Calculated properties

* fluorinated ($\bar{1}$11) facet of m-HfO$_2$ (θ_F = 18.3 nm⁻²), surface Hf atom (bonded to 3 O and 4 F, and to Cl of the adsorbate; 1.8 Å below the adsorbate-free surface's top heavy atom) beside intact adsorbed HfCl4, surface coverage 0.76 nm⁻²: PBEsol ΔSCF on r²SCAN+rVV10 geometries (remark: its lab check passed, but had no case like this; the surface is metastable, as it has a lower form; partly dissociated, with a bond stretched by over 18%; its calibration, in a metal, may not carry over; a bond of the surface opens; less sure, as electrons probably drifted into a level that the hole pulls down; less sure for a transition metal in a compound) BE(Hf 4f7/2) relative to E$_{vac}$ of the surface prior to adsorption (single-line experimental calibration) 24.20 eV
* surface reaction CH$_2$NC(CH$_3$)NC_ads → CHNC(CH$_3$)NC_ads + H_ads on single-crystal Ru(10$\bar{1}$5): harmonic transition-state theory on rev-vdW-DF2 (remark: this method missed its lab check on barriers) log10 of the forward rate constant in s⁻¹ at 200 °C 8.3, log10 of the forward rate constant in s⁻¹ at 300 °C 9.2, log10 of the forward rate constant in s⁻¹ at 400 °C 9.9, log10 k$_b$ (s⁻¹ per site, unit coverages) at 300 °C 6.7
* yttrium-doped ZrO$_2$ in the polar Pca2_1 phase, Y on 6.25% of cation sites with compensating V_O on 1.56% of O sites, epitaxial constraint: polar phase (001), biaxial strain -1%, orientation of lowest energy for this phase, 1 SQS, Zr$_{30}$Y$_2$O$_{63}$: HSE06 on r²SCAN+rVV10 geometries (remark: not checked against measurements) calculated band gap (counting any defect levels) 4.85 eV
* a-InGaZnO$_4$ at a low density of 5.53 g/cm³, In atom (bonded to 5 O; 3.27 Å from the defect) at an O vacancy (charge 0; the missing O was bonded to 2 In and 2 Ga; nearest metals Ga at 1.7 Å, In at 1.8 Å, In at 2.4 Å, Ga at 2.5 Å and In at 3.3 Å): LAK on r²SCAN geometries (remark: such values missed their lab check, which had only other elements; a learned potential made the glass; the sign means little, as η is near 1) nuclear quadrupole interaction constant C_Q(¹¹⁵In) 147 MHz
* gas-phase reaction Al(CH3O)(CH3)2 → AlH(CH3)2 + HCHO: r²SCAN+rVV10//PBE0-D3(BJ) (remark: the same calculation in ωB97M-V missed its lab check on main-group barriers; the saddle lies below the separated products) activation enthalpy ΔH‡ at 298 K, one step 183.9 kJ/mol
* bare W(110), reaction [C5H4N]* + HfCp(NMe2)3 → NMe2* + [C5H4N]Hf(C5H5)(NMe2)2* (HfCp(NMe2)3 = (cyclopentadienyl)tris(dimethylamido)hafnium) at a full inhibitor layer of pyridine (bound by pyridine → C5H4N* + ½ H2; 4.7 per nm²), 1.48 nm² cell: optB88-vdW//r²SCAN+rVV10 (remark: not checked against measurements; from a constrained structure, not a true saddle) TS energy relative to separated reactants 5.59 eV, E$_a$ from the adsorbed state 6.47 eV
* non-crystalline Ga-Zn oxide of metal composition Ga:Zn = 1:5, Zn atom (neighbours O at 1.88, 1.91 and 1.96 Å; nearest metal Zn at 2.99 Å; 2.03 Å from the defect) at an O vacancy (charge +1; the missing O was bonded to 1 Ga and 2 Zn; nearest metals Ga at 1.7 Å, Zn at 1.9 Å, Zn at 2.0 Å, Ga at 3.1 Å and Zn at 3.2 Å): HSE06 on r²SCAN geometries (remark: not checked against measurements; a learned potential made the glass; the isotropic part lacks core polarization; this form is never the stable one in HSE06) ⁶⁷Zn isotropic hyperfine parameter A$_{iso}$ 14.5 MHz, smallest-magnitude principal value of the ⁶⁷Zn hyperfine tensor 8.9 MHz, intermediate-magnitude principal value of the ⁶⁷Zn hyperfine tensor 11.2 MHz, principal ⁶⁷Zn HFCC (largest in magnitude) 23.4 MHz
* corundum (aluminium oxide), substitutional Cr on the Al site, each chemical potential set to the energy per atom of the pure element: HSE06 hybrid DFT (remark: a hybrid suits this metal reservoir poorly; not checked against measurements) formation energy (E$_F$ = E$_g$/2) 2.12 eV, stable charge state q at midgap E$_F$ 0.00 e, ΔE$_f$(q = +2) with the Fermi energy at the VBM 0.42 eV, ΔE$_f$(q = +1) with the Fermi energy at the VBM 0.63 eV, ΔE$_f$(q = 0) with the Fermi energy at the VBM 2.12 eV, ΔE$_f$(q = -1) with the Fermi energy at the VBM 8.05 eV
* aqueous [SnF$_3$(H$_2$O)$_3$]⁺/[SnF$_3$]⁻ redox couple (2 e⁻, 3 H$_2$O released on reduction): DLPNO-CCSD(T)/CBS//B3LYP-D4 plus ωB97M-V/SMD solvation with no outer waters and a literature proton hydration energy (remark: the same calculation in ωB97M-V/SMD missed its lab check; the method's mean absolute error on like measurements is 0.29 V) standard electrode potential relative to the standard hydrogen electrode (SHE) 0.42 V
* gas-phase ion-pair formation e⁻ + GeHMeCl → GeHCl⁻ + CH3⁺ + e⁻: PBE0-D3(BJ)//ωB97X-D3(BJ) (remark: not checked against measurements) minimum energy thermochemically required for the reaction at 0 K 10.48 eV
* isolated neutral Ga–Tc atom pair, lowest-energy state found, separate α and β spatial orbitals: scalar-relativistic MP2 (remark: unlike r2SCAN's) difference between the numbers of majority- and minority-spin electrons at 0.3 Å 0.00, difference between the numbers of majority- and minority-spin electrons at 0.45 Å 0.00, difference between the numbers of majority- and minority-spin electrons at 1.3 Å 0.00, difference between the numbers of majority- and minority-spin electrons at 1.5 Å 2, difference between the numbers of majority- and minority-spin electrons at 1.6 Å 2
* layered hexagonal AlN alloyed with Ca and Hf (25% and 25% of the cation sublattice, respectively), flat layers imposed, zero pressure, one Al$_{24}$Ca$_{12}$Hf$_{12}$N$_{48}$ SQS: r2SCAN meta-GGA (remark: not checked against measurements) energy difference from the wurtzite phase, E − E$_{wurtzite}$ 112.6 meV per formula unit
* Na and Ga co-doped wurtzite ZnO (8.33% and 8.33% of cation sites, respectively), σ = 0, monodomain, single SQS configuration, Zn$_{40}$Na$_4$Ga$_4$O$_{48}$: r²SCAN+rVV10 clamped-ion contribution to the piezoelectric constant e33 -0.58 C/m², internal-strain term of e33 1.93 C/m², clamped-ion elastic modulus C33 297 GPa
* H/NiSi(010) (coverage 21.3 atoms nm⁻², clean starting surface, Pnma cell with b shortest), simulation cell with a 1.13 nm² cross-section parallel to the surface: r²SCAN+rVV10 (remark: a rebuilt layer, which a real surface needn't reach; the starting surface has a lower form) initial-state mean Bader charge of the surface silicon atoms that go on to bond 1 added H 0.29 e, Q$_{Bader}$ (mean, after modification) of surface Si bonded to 1 added H 1.30 e, average intact back-bond distance to Ni and Si prior to modification, for surface Si subsequently coordinated by 1 added H 2.372 angstrom, mean back-bond length after the modification step for surface silicon bearing 1 added H (intact bonds to nickel and silicon only) 2.331 angstrom
* beta-Si3N4 (P63/m), interstitial Pt, net spin 1 μB at charge +1 and 0 μB at charge 0: HISS (remark: this method missed its lab check) donor level (+1/0) above E$_v$ 2.54 eV, donor level (+1/0) below E$_c$ 4.09 eV
* wurtzite GaN (P63mc), interstitial H, in the lowest form on its migration path: DFT (PBEsol) (remark: a rival form or path lies close; not checked against measurements) relaxation volume in charge state +1 with the Fermi level at the valence band maximum 7.3 Å³, relaxation volume in charge state +1 with the Fermi level at the conduction band minimum 12.9 Å³